DFT results

Within HSE06 hybrid DFT, rhombohedral TaV2MoSe6 (R3) (at 5 GPa) (remark: doubtful) is found to have a largest atomic spin magnetic moment of 2.359 μB. KFeI4 (P-4) was studied in PBEsol+U, where its largest atomic spin magnetic moment equals 3.812 μB. Within PBEsol+U, tetragonal Mn2GeTe4 (I-42m) is found to have a largest atomic spin magnetic moment of 4.384 μB. orthorhombic CuGeO3 (-1% uniaxial strain along [010]) was studied in rVV10 (remark: not the ground state), where its largest atomic spin magnetic moment equals 0.646 μB, its E_strain equals 1.063 meV/atom and its uniaxial stress σ (positive in tension) equals -2.758 GPa. rhombohedral ErAlO3 (R-3c) was studied in DFT (PBEsol), where its largest atomic spin magnetic moment equals 2.831 μB. Within HSE06 hybrid DFT, orthorhombic HfV2Se4 (Imma) is found to have a largest atomic spin magnetic moment of 2.552 μB. rhombohedral CoSnO3 (R-3) was studied in r2SCAN+rVV10, where its largest atomic spin magnetic moment equals 2.632 μB. VZrTaO6 (P42nm) was studied in HSE06 hybrid DFT, where its largest atomic spin magnetic moment equals 1.666 μB. monoclinic VH4O2Br2 (C2/m) was studied in DFT-LDA (remark: not the ground state), where its largest atomic spin magnetic moment equals 3.068 μB. tetragonal K2MnH5 (P4/mmm) was studied in HISS (remark: not the ground state), where its largest atomic spin magnetic moment equals 1.815 μB. orthorhombic FeNO2F6 (Cmmm) (at 6 GPa) was studied in rVV10, where its largest atomic spin magnetic moment equals 2.184 μB. Within HSE06 hybrid DFT, hexagonal VWSe2Te2 (P-6m2) is found to have a largest atomic spin magnetic moment of 1.350 μB.